{"compound": "YSc3InN5(010) slab", "space_group": "Imm2, orthorhombic", "system": "4.6 Å thick", "method": "optB88-vdW", "ionization potential [eV]": 4.0}
{"compound": "GeSi2", "space_group": "C2/c", "system": "(001) surface, 12.9 Å film, hydrogen-capped", "method": "HSE06@PBE", "ionization potential [eV]": 4.8}